Calculated properties

1. amorphous form of In2O3, In atom (bonded to 6 O; to 5 O without the defect; 3.51 Å from the defect) at an O vacancy holding one H (charge +1; as H on metal; the missing O was bonded to 3 In; nearest metals In at 2.1 Å, In at 2.2 Å, In at 2.3 Å, In at 3.1 Å and In at 3.2 Å): DFT-r2SCAN (remark: such values missed their lab check, which had only other elements; a learned potential made the glass) quadrupole coupling constant C_Q of ¹¹⁵In 286 MHz, quadrupole asymmetry parameter η 0.38
2. ordered Hf0.5Zr0.5O2 [Pc, no. 7], (Si_{Hf}–V_{O}) defect complex, polar orthorhombic phase, Hf and Zr in alternate (001) planes, charge -1, spin 1/2, on the O site with 2 Hf and 1 Zr at a mean 2.11 Å, about C1 symmetry, nucleus: Zr with 7 O at 2.09 to 2.29 Å, 3.12 Å from the atom with the most spin: DFT-HSE06 (remark: the isotropic part lacks core polarization) ⁹¹Zr dipolar hyperfine term T (A∥ = a_iso + 2T) -3.93 MHz
3. wurtzite-structure ZnO with 8.33% of its cation sites occupied by Be, (0001)-oriented film at +2% biaxial strain, single Zn44Be4O48 special quasirandom structure, lowest unconstrained polarization-switching path found for 48 formula units: r²SCAN+rVV10 (remark: not checked against measurements) polarization switching barrier 54.2 meV per formula unit
4. thermal ALD of TiSi2 on Si/Ti-terminated C54-TiSi2(131) (axes a < b < c) from Ti(N(CH3)2)2Cl2, then SiH3N(CH3)2, doses: 10 Pa for 2 s then 100 Pa for 10 s, with 5 s purges: a mean-field microkinetic model on RPBE//rev-vdW-DF2 (worse than guessing on published processes) (remark: this model missed its lab check; growth from the precursor alone may be false; the model has no sink for the precursor's carbon, so any that stays limits growth; saturation is unsure, as dense layers rebuild the surface; no growth of TiSi2, with solid C favoured; that may be false, as this functional puts deposition too far uphill) net number of Si atoms deposited per unit area per cycle at 200 °C 0.00 atoms/nm², net number of Ti atoms deposited per unit area per cycle at 200 °C 0.00 atoms/nm²
5. surface-hydroxylated m-ZrO2(-111) (4.5 OH_br/nm²), Cl atom (in Cl3Ti; bonded to Ti, and to Zr of the surface; Cl-Ti 2.36 Å, Cl-surface Zr 2.72 Å) of the adsorbed product of the step O-H* + TiCl4 → O-TiCl3* + HCl, θ = 0.75 nm⁻²: HSE06 ΔSCF on r²SCAN+rVV10 geometries (remark: its lab check passed, but had no case like this; the product may have lower forms) Cl 2p3/2 binding energy (referenced to the vacuum level of the adsorbate-free surface, calibrated to one measured line) 203.96 eV
6. monoclinic HfO2 [P21/c], Mg on Hf's site next to Si on Hf's site, charge -1, spin 1/2, about C1 symmetry, nucleus: Mg with 6 O at 2.06 to 2.30 Å, part of the defect, 3.1 Å from the atom with the most spin: r²SCAN on HSE06 geometries (remark: this charge is never the stable one; the isotropic part lacks core polarization) A_iso(²⁵Mg) 0.10 MHz, anisotropic ²⁵Mg hyperfine coupling constant b (A∥ = a + 2b) -0.12 MHz
7. β-Ga2O3 [C2/m, no. 12], Au_{Ga}, octahedral Ga position, charge q = 0, isotropic average: r²SCAN + T-matrix and Boltzmann transport (remark: this method missed its lab check) lattice heat conductivity for 1 × 10¹⁷ defects per cubic centimetre at room temperature 18.7 W m⁻¹ K⁻¹, kL (300 K, defect conc. 1e18 cm⁻³) 18.7 W m⁻¹ K⁻¹, phonon thermal conductivity at room temperature and a defect density of 1 × 10¹⁹ cm⁻³ 18.1 W m⁻¹ K⁻¹, phonon thermal conductivity at room temperature and a defect density of 1 × 10²⁰ cm⁻³ 14.6 W m⁻¹ K⁻¹, lattice thermal conductivity κL (300 K, 1e21 defects/cm³) 7.70 W m⁻¹ K⁻¹
8. Cl on O's site in amorphous Ga-Zn oxide (Ga:Zn = 1:2), at an O site originally bonded to Ga at 1.86 Å, Ga at 1.88 Å, Zn at 1.96 Å: DFT-HSE06 (remark: a learned potential made the glass; not checked against measurements; one site in one model; includes a lasting rearrangement of the glass) (+1/−1) thermodynamic transition level below the conduction band edge -0.39 eV
9. amorphous Si3N4 with 4.3 NH2/nm² and 4.3 NH/nm², band of the Hf-Cl stretch of Cl bonded to Hf (mixed with the Hf-N stretch of NH2 bonded to Hf and Si; one mode per cell) at the reacting site after the step N-H* + HfCl4 → N-HfCl3* + HCl, in-plane cell area of 1.2 nm²: DFT-PBEsol (remark: not checked against measurements; one small patch, and a learned potential made the glass; the product may have lower forms; less sure, as it couples to atoms that were held) IR intensity per cell with the field normal to the surface 26 km/mol
10. nickel silicide (Ni2Si) [Pnma, no. 62], chlorine trapped by the silicon vacancy, relative to the defect-free crystal, Cl adjacent to 9 Ni, HCl as Cl source and H2 as by-product, pure Si as reservoir for the removed Si: PBEsol on rescaled r²SCAN geometries (remark: not checked against measurements) solution energy without ZPE correction 4.62 eV, solution energy including r2SCAN zero-point energy 4.61 eV
11. 4H-SiC, (As_{Si}–Cl_{C}) defect complex, ground-state configuration in each charge state: DFT-r2SCAN (remark: its two charges lie on unlike sites or axes; not checked against measurements) (+2/+1) thermodynamic transition level above the valence band edge 1.79 eV, shift per unit pressure of the (+2/+1) defect level measured from the valence band edge, ET − EV 6 meV/GPa, pressure coefficient of EC − ε(+2/+1) -3 meV/GPa
12. C [Fd-3m], Zr on C's site, charge +1, spin 1/2, about Cs symmetry, nucleus: C with 4 C at 1.51 to 1.54 Å, 3.61 Å from the atom with the most spin, mean of 2 alike: DD-PBE0 on HSE06 geometries ¹³C isotropic hyperfine parameter a_iso 7.07 MHz, dipolar part of the ¹³C hyperfine interaction, (A∥ − A_iso)/2 1.39 MHz, atomic spin population (Voronoi partitioning) 0.010 electrons
13. AB thermal ALD cycle for Cu on Cu(111) with A = Cu(P(CH3)3)Cp and B = CH3CH(CH3)OH, doses: 10 Pa for 2 s then 100 Pa for 10 s, with 5 s purges: a mean-field microkinetic model on r²SCAN+rVV10//rev-vdW-DF2 (worse than guessing on published processes) (remark: this model missed its lab check; the precursor already loosens a ligand as it lands; the model has no sink for the precursor's carbon, so any that stays limits growth; self-limited growth) net number of Cu atoms deposited per unit area per cycle at 400 °C 4.8 atoms/nm²
14. In2O3 (Ia-3) with Zr on 1.56% of the In sites (4.8×10²⁰ cm⁻³), periodic array of neutral dopants, site beside 6 O, at the undoped r2SCAN lattice, site symmetry 2, no spin-orbit coupling: DFT-r2SCAN (remark: not checked against measurements; another form is close in energy, and other methods may prefer it) Fermi level position above the conduction band edge of the undoped host in the rigid-band approximation (RBA) at the same electron count 0.845 eV, DOS at the Fermi level in the rigid-band approximation (undoped host, same electron density) 1.1e+21 per eV per cm³
15. the reaction SiCl4* → SiCl3* + Cl* on Si-terminated tetragonal MoSi2(112) precovered with 5.6 I per nm², 1.24 nm² cell: harmonic transition-state theory on RPBE//rev-vdW-DF2 (remark: the barrier may be too high, as the path starts above the reactants' lowest state; the surface itself rearranges; the layer rearranges into a higher form than its reference, and a lower one may exist; the search may have missed a lower arrangement of the layer; may be too fast, as any rise to the separated fragments isn't counted) log₁₀ of the reaction probability per gas-surface collision at 300 °C, without blocking by the layer -38.4
16. reaction Ru(C2H5)Cp(CO)2* → Ru(C2H5)(CO)2* + (Cp)* on Ru(10-15) precovered with 8.9 CO per nm², in-plane cell area 1.69 nm²: harmonic transition-state theory on rev-vdW-DF2 (remark: this method missed its lab check on clean surfaces' barriers; the barrier may be far too high, as the path may not begin at the reactant's lowest pose; DFT didn't follow the whole path; may be too fast, as any rise to the separated fragments isn't counted) log10 of the forward rate coefficient in s⁻¹ at 200 °C 1.9, log10 of the forward rate coefficient in s⁻¹ at 300 °C 3.8, log10 of the forward rate coefficient in s⁻¹ at 400 °C 5.2
17. non-crystalline Ga-Zn oxide of metal composition Ga:Zn = 5:1, O atom (bonded to 2 Ga and 1 Zn at 1.85 to 2.00 Å) (the higher in coupling of 2 such), no defects, quench #7: r²SCAN with semicore states (remark: such values missed their lab check; a learned potential made the glass) ¹⁷O QCC (C_Q) 5.46 MHz
18. α-cristobalite SiO2(101) with 4.9 single silanols per nm², reaction O-H* + Co(EtCp)2 → O-Co(EtCp)* + EtCpH (first ligand exchange), 1.63 nm² cell: transition-state theory on rev-vdW-DF2//r²SCAN+rVV10 (remark: r2SCAN+rVV10 missed its lab check on barriers; a spin crossing wasn't calculated; the products lie above the transition state) log10 k (s⁻¹) for barrier crossing from the adsorbed state, 100 °C -3.5, log10 k (s⁻¹) for barrier crossing from the adsorbed state, 200 °C -0.1, log10 k (s⁻¹) for barrier crossing from the adsorbed state, 300 °C 2.1, log10 k (s⁻¹) for barrier crossing from the adsorbed state, 400 °C 3.7
19. HfC [Fm-3m], F trapped at a vacancy of C, F next to 6 Hf: DFT-r2SCAN lowest of the three local vibrational mode energies of F (host atoms fixed) 31 meV, F LVM energy (middle of 3 modes, fixed host) 31 meV, energy of the highest of the three local vibrational modes of F in a frozen host lattice 31 meV
20. Ni [Fm-3m], free-standing 0.69 nm thick (100) film, 4 atomic layers: DFT-PBEsol (remark: this method missed its lab check on elements' work functions) workfunction ϕ 5.04 eV
21. hexagonal GeO2, V_{Ge}, N↑ − N↓ equivalent to 0 μB at q = 0 and 1 μB at q = -1, higher-lying local minimum at q = 0: HISS (remark: a lower electronic state was found; it has rearranged away from the named sites; one charge is never the lowest (negative U); one vibration describes it poorly; from an extrapolated curve; such values missed their lab check) Huang–Rhys factor in charge state -1, starting from the geometry of charge state 0 100
22. pristine RuAl (110) facet, N atom (bonded to 2 H and C, and to Ru of the surface) of intact adsorbed EtNH2, θ = 1.00 nm⁻²: RPBE ΔSCF on r²SCAN+rVV10 geometries (remark: its lab check passed, but had no case like this) N 1s BE (vs. EF, one-point calibration to experiment) 400.00 eV
23. tetragonal (P42/nmc) Hf0.25Zr0.75O2 with La on 12.5% of the cation sites and compensating vacancies on 3.12% of the O sites, stress-free, one quasi-random Zr21Hf7La4O62 cell: DFT (LDA) (remark: not checked against measurements; the tetragonal cell is distorted, and is tetragonal only on average) calculated electronic band gap (counting any defect levels) 3.8 eV
24. amorphous In-Ga oxide (In:Ga = 3:1), O atom (bonded to 3 In and 1 Ga; to 2 In and 1 Ga without the defect; 3.50 Å from the defect) at an O vacancy holding two H (charge 0; as two H on metals; the missing O was bonded to 3 In and 1 Ga; nearest metals In at 2.1 Å, Ga at 2.2 Å, In at 2.3 Å, In at 2.4 Å and In at 3.3 Å): LAK on r²SCAN geometries (remark: such values missed their lab check; a learned potential made the glass) ¹⁷O QCC (C_Q) -3.40 MHz
25. initially clean Si(111)-(2×2) adatom–rest-atom surface after adsorption of 5.2 Br atoms per nm², surface area of 1.53 nm² per cell: HSE06//r²SCAN+rVV10 (remark: a rebuilt layer, which a real surface needn't reach; r2SCAN+rVV10 missed its lab check on level shifts) shift of the vacuum level from the unmodified surface, relative to the potential deep in the slab 0.58 eV
26. corundum (Al2O3), Na_{Al}, total spin moment of 2 μB in the 0 charge state and 1 μB in the -1 charge state: DFT-r2SCAN (remark: less sure for a partly filled level; from an extrapolated curve; such values missed their lab check) E_rel (q = 0, from the q = -1 geometry) 0.55 eV, Huang–Rhys factor in charge state 0, starting from the geometry of charge state -1 7.5
27. freestanding monolayer h-BN, one impact of a neutral 15 eV Ar atom, polar angle 0°, impact parameter 0.71 Å relative to the outermost B and 0.73 Å relative to the outermost N, 0 K, depth referenced to the highest host atom (negative above): r²SCAN molecular dynamics (remark: one trajectory, not a mean) projectile depth in the 1.3 fs snapshot -3.44 Å, projectile depth in the 8.9 fs snapshot -2.79 Å, projectile depth in the 16.6 fs snapshot -2.15 Å, projectile depth in the 26.4 fs snapshot -1.48 Å, projectile depth in the 28.2 fs snapshot -1.39 Å, projectile depth in the 65.7 fs snapshot -1.34 Å
28. GeO2 on Ge(001), O vacancy (charge 0; 4.9 Å into the amorphous GeO2 from the interface; nearest its centre are Ge at 1.6 Å, O at 2.6 Å and O at 2.9 Å) in a stack: PBEsol on HSE06 geometries (remark: atoms' shifts narrowly missed their lab check; one small model of the interface; atoms move off their sites) defect-induced initial-state O 1s binding-energy shift for one atom 3.7 Å from the defect center (2nd highest value among 3 site types at that distance) -0.24 eV, initial-state O 1s core-level shift (CLS) in binding energy due to the defect for a single atom at 3.7 Å from its centre (highest in value of 3 inequivalent sites there) -0.01 eV, defect-induced O 1s core-level binding-energy shift without final-state effects, for an individual atom 4.1 Å from the defect centre -0.15 eV, mean initial-state Ge 2p core-electron binding energy shift (ΔCEBE) induced by the defect on 2 atoms lying 4.3 Å from its centre -0.21 eV
29. initially clean W(110) surface with O at a coverage of 1.2 × 10¹⁴ cm⁻², recoil ejection of W from the surface, out-of-plane outward kick to W, surface bonds 10 W-W and 1 W-O, 1.16 Å below the highest atom, 0.85 nm² cell, T 0 K: PBEsol on r²SCAN geometries (remark: the same calculation in r2SCAN missed its lab check on differences between elements' cohesive energies; the free atom's calculated spin isn't the real one's) neutral W removal energy at frozen geometry 11.60 eV
30. Cu-Al compound Cu3Al [Pmmn, no. 59], isolated [100] nanowire with a diameter of 0.63 nm, made, 11 atoms per axial period (Al3Cu8), setting with b longer than a: DFT-r2SCAN Fermi-level DOS per atom 0.538 states/(eV atom)
31. gaseous Hf(NiPr2)(OMe)3, name: (diisopropylamido)trimethoxohafnium: r²SCAN-D4//ωB97X-D3(BJ) (remark: not checked against measurements) IE_v 7.07 eV, adiabatic IP 6.63 eV
32. Ge, (Sb_{Ge}–V_{Ge}) defect complex, at the measured lattice, charge -2, spin 1/2, about Cs symmetry, nucleus: Ge with 4 Ge at 2.45 to 2.49 Å, 4.3 Å from the atom with the most spin, mean of 2 alike: PBEsol on HSE06 geometries (remark: probably depends on the cell's size; the isotropic part lacks core polarization) isotropic hyperfine coupling A_iso of the ⁷³Ge nucleus -5.66 MHz, uniaxial part (A∥ − A_iso)/2 of the Ge-73 hyperfine tensor -1.69 MHz